DFT results

Formula & System & Method & Remark & Result \\
\hline
zinc blende Al0.67Sc0.33N with Zn on 8.33% of the cation sites and Ti on 8.33% of the cation sites & stress-free, one quasi-random Al24Sc16Ti4Zn4N48 cell & HSE06 on r2SCAN+rVV10 geometries & this method missed its lab check & theoretical band gap E$_g$ (counting any defect levels) 2.87 eV \\
polar orthorhombic (Pca21) Hf0.5Zr0.5O2 with Pr on 12.5% of the cation sites and compensating vacancies on 3.12% of the O sites & stress-free, one quasi-random Hf14Zr14Pr4O62 cell & HSE06 & not checked against measurements; 4f levels left out & theoretical band gap E$_g$ (counting any defect levels) 5.25 eV \\
HfO$_2$ in the tetragonal P42/nmc phase with 6.25% strontium and 12.5% tantalum substitution on the cation sublattice & zero pressure, one Hf$_{26}$Ta$_4$Sr$_2$O$_{64}$ SQS & HSE06 & not checked against measurements; the tetragonal cell is distorted, and is tetragonal only on average & theoretical band gap E$_g$ (counting any defect levels) 5.12 eV \\
layered hexagonal (held flat) AlN with Mg on 16.7% of the cation sites and Zr on 16.7% of the cation sites & clamped to the wurtzite phase's (0001) plane at +2% biaxial strain, one quasi-random Al32Mg8Zr8N48 cell & HSE06 on r2SCAN+rVV10 geometries & this method missed its lab check & theoretical band gap E$_g$ (counting any defect levels) 1.69 eV \\
tetragonal (P42/nmc) HfO2 with Y on 12.5% of the cation sites and Mo on 6.25% of the cation sites & stress-free, one quasi-random Hf26Y4Mo2O64 cell & HSE06 & not checked against measurements; the tetragonal cell is distorted, and is tetragonal only on average & theoretical band gap E$_g$ (counting any defect levels) 3.80 eV \\
zinc blende AlN with Li on 2.08% of the cation sites and Si on 4.17% of the cation sites & stress-free, one quasi-random Al45Si2LiN48 cell & r2SCAN+rVV10 & the same calculation in HSE06 missed its lab check & theoretical band gap E$_g$ (counting any defect levels) 2.70 eV \\
perovskite (CaTiO$_3$)_8 cell with In occupying 1 and Nb occupying 1 of the Ti positions & most stable of the configurations tested, unstressed, P1 space group & HSE06 on r2SCAN+rVV10 geometries & not checked against measurements & theoretical band gap E$_g$ 3.65 eV \\
CuAlP$_2$S$_6$ monolayer, CuInP$_2$S$_6$ structure type & relaxed from a polar start, dipole pointing up & PBEsol & not checked against measurements; another form is lower than the polar one & theoretical band gap E$_g$ 2.21 eV \\
Sr-Nb co-doped Pbcn HfO$_2$ (3.12 cat.% Sr, 6.25 cat.% Nb) & zero pressure, one Hf$_{29}$Nb$_2$SrO$_{64}$ SQS & HSE06 on r2SCAN+rVV10 geometries & not checked against measurements & theoretical band gap E$_g$ (counting any defect levels) 5.09 eV \\
AlN (wurtzite), Ca content 16.7% and Hf content 16.7% of cation sites & (0001) film, +1% biaxial strain, Al$_{32}$Ca$_8$Hf$_8$N$_{48}$ SQS cell, homogeneous polarization switching via the h-BN-like structure & HSE06 on r2SCAN+rVV10 geometries & - & theoretical band gap E$_g$ (at the transition state) 1.87 eV \\
Ge-Ti co-doped Pbcn Hf$_{0.5}$Zr$_{0.5}$O$_2$ (3.12 cat.% Ge, 3.12 cat.% Ti) & zero pressure, one Hf$_{15}$Zr$_{15}$GeTiO$_{64}$ SQS & r2SCAN+rVV10 & not checked against measurements & theoretical band gap E$_g$ (counting any defect levels) 3.95 eV \\
wz-ZnO with a cation-site Ca concentration of 25% & (0001) film, -3% biaxial strain, Zn$_{36}$Ca$_{12}$O$_{48}$ SQS cell, homogeneous polarization switching via the h-BN-like structure & HSE06 on r2SCAN+rVV10 geometries & - & theoretical band gap E$_g$ (at the transition state) 2.93 eV \\
antipolar orthorhombic (Pbca) HfO2 with N on 3.12% of the anion sites and F on 3.12% of the anion sites & fully relaxed Hf$_{32}$O$_{60}$N$_2$F$_2$ supercell & LDA & not checked against measurements & theoretical band gap E$_g$ (counting any defect levels) 3.78 eV \\
monoclinic (P21/c) HfO2 with N on 3.12% of the anion sites and H on 3.12% of the anion sites & stress-free, Hf32O60N2H2 cell & HSE06 & not checked against measurements & theoretical band gap E$_g$ (counting any defect levels) 5.29 eV \\
AlN (wurtzite), Ga content 12.5% and La content 12.5% of cation sites & zero pressure, one Al$_{36}$Ga$_6$La$_6$N$_{48}$ SQS & HSE06 on r2SCAN+rVV10 geometries & this method missed its lab check & theoretical band gap E$_g$ (counting any defect levels) 3.61 eV \\
vacancy-compensated Y-doped Pca2₁ HfO$_2$, Y on 6.25% of cation sites and vacancies on 1.56% of O sites & (111) film under -1% biaxial strain, one quasirandom Hf$_{30}$Y$_2$O$_{63}$ supercell, lowest of the unconstrained polarization-reversal paths found, 32 f.u. reversed & HSE06 on r2SCAN+rVV10 geometries & - & theoretical band gap E$_g$ (at the transition state) 5.28 eV \\
vacancy-compensated Sc-doped Pca2₁ HfO$_2$, Sc on 6.25% of cation sites and vacancies on 1.56% of O sites & coherent with the (111) plane of the polar phase at +3% biaxial strain, in its own most stable orientation, one SQS supercell (Hf$_{30}$Sc$_2$O$_{63}$) & HSE06 on r2SCAN+rVV10 geometries & not checked against measurements & theoretical band gap E$_g$ (counting any defect levels) 5.21 eV \\
Al-substituted m-phase HfO$_2$ (P21/c) with an Al cation fraction of 12.5% and a compensating O-vacancy fraction of 3.12% & coherent with the (111) plane of the polar phase at +2% biaxial strain, in its own most stable orientation, one SQS supercell (Hf$_{28}$Al$_4$O$_{62}$) & HSE06 on r2SCAN+rVV10 geometries & not checked against measurements; the monoclinic phase is strongly distorted & theoretical band gap E$_g$ (counting any defect levels) 5.50 eV \\
an antiparallel bilayer of CdI2-type ZnCl2 on HfS2 in AbC AcB stacking & sites lettered from the bottom, anions in capitals, strained to a common lattice & LDA & not checked against measurements & theoretical band gap E$_g$ 0.81 eV \\
zinc-blende-type ZnS alloyed with Ca at a cation fraction of 4.17% & zero pressure, one Zn$_{46}$Ca$_2$S$_{48}$ SQS & HSE06 on r2SCAN+rVV10 geometries & this method missed its lab check & theoretical band gap E$_g$ (counting any defect levels) 3.43 eV \\
wz-ZnS with a cation-site Mg concentration of 50% & stress-free, single Zn$_{24}$Mg$_{24}$S$_{48}$ special quasirandom structure, lowest-barrier path found without constraints for polarization reversal in 48 formula units & HSE06 on r2SCAN+rVV10 geometries & - & theoretical band gap E$_g$ (at the transition state) 3.70 eV \\
polar orthorhombic (Pca21) HfO$_2$ with Al on 12.5% of the cation sites and Mo on 6.25% of the cation sites & at zero stress, one Hf$_{26}$Al$_4$Mo$_2$O$_{64}$ SQS realization, spatially uniform switching, roles of polar and spacer layers exchanged & HSE06 on r2SCAN+rVV10 geometries & - & theoretical band gap E$_g$ (at the transition state) 3.27 eV \\
orthorhombic (oIII, Pca2_1) ZrO$_2$ with 3.12% of its oxygen sites left vacant without charge compensation & in-plane lattice fixed to that of the (001)-oriented polar phase under 0% biaxial strain, own lowest-energy orientation, Zr$_{32}$O$_{62}$ supercell & HSE06 on r2SCAN+rVV10 geometries & not checked against measurements & theoretical band gap E$_g$ (counting any defect levels) 2.22 eV \\
AlN (wurtzite), Zn content 8.33% and Ge content 8.33% of cation sites & stress-free, single Al$_{40}$Zn$_4$Ge$_4$N$_{48}$ special quasirandom structure, lowest-barrier path found without constraints for polarization reversal in 48 formula units & HSE06 on r2SCAN+rVV10 geometries & - & theoretical band gap E$_g$ (at the transition state) 3.93 eV \\
vacancy-compensated Al-doped Pca2₁ ZrO$_2$, Al on 12.5% of cation sites and vacancies on 3.12% of O sites & coherent with the (111) plane of the polar phase at 0% biaxial strain, in its own most stable orientation, one SQS supercell (Zr$_{28}$Al$_4$O$_{62}$) & HSE06 on r2SCAN+rVV10 geometries & not checked against measurements; the best-oriented polar phase is strongly distorted & theoretical band gap E$_g$ (counting any defect levels) 5.34 eV \\
wurtzite AlN with Hf on 6.25% of the cation sites and compensating vacancies on 2.08% of the cation sites & (0001) film at -2% biaxial strain, one quasi-random Al44Hf3N48 cell, uniform polarization reversal through the layered hexagonal structure & HSE06 on r2SCAN+rVV10 geometries & - & theoretical band gap E$_g$ (at the transition state) 3.94 eV \\
anatase polymorph of TiO$_2$ with 1 La and 1 P incorporated substitutionally at Ti sites for every 16 formula units & most stable of the configurations tested, unstressed, P1 space group & PBEsol & not checked against measurements & theoretical band gap E$_g$ 2.05 eV \\
antipolar Pbca-Hf$_{0.5}$Zr$_{0.5}$O$_2$ with 3.12% of the host cations replaced by barium and 1.56% of the oxygen sites left vacant to compensate & coherent with the (111) plane of the polar phase at +1% biaxial strain, in its own most stable orientation, one SQS supercell (Zr$_{16}$Hf$_{15}$BaO$_{63}$) & r2SCAN+rVV10 & not checked against measurements & theoretical band gap E$_g$ (counting any defect levels) 4.34 eV \\
tetragonal (P42/nmc) HfO2 with Y on 6.25% of the cation sites, Ce on 3.12% of the cation sites and compensating vacancies on 1.56% of the O sites & stress-free, one quasi-random Hf29Y2CeO63 cell & PBEsol & not checked against measurements; the tetragonal cell is distorted, and is tetragonal only on average & theoretical band gap E$_g$ (counting any defect levels) 2.16 eV \\
two-layer HfSSe on HfSe$_2$ heterostructure in the AbC AcB stacking, with S-Hf-Se sequence from the bottom in the top layer & stacking listed bottom to top, anions in uppercase, layers strained to a common in-plane lattice constant & HSE06 on r2SCAN+rVV10 geometries & not checked against measurements & theoretical band gap E$_g$ 1.15 eV \\
tetragonal P42/nmc ZrO$_2$ with Sc substituting 3.12% of the cation sites and Cl substituting 1.56% of the anion sites & zero pressure, one Zr$_{31}$ScO$_{63}$Cl SQS & HSE06 on r2SCAN+rVV10 geometries & not checked against measurements & theoretical band gap E$_g$ (counting any defect levels) 5.53 eV \\
polar orthorhombic (Pca21) Hf0.5Zr0.5O2 with Zn on 3.12% of the cation sites and compensating vacancies on 1.56% of the O sites & clamped to the polar phase's (001) plane at 0% biaxial strain, in its own lowest orientation, one quasi-random Zr16Hf15ZnO63 cell & HSE06 on r2SCAN+rVV10 geometries & not checked against measurements & theoretical band gap E$_g$ (counting any defect levels) 5.14 eV \\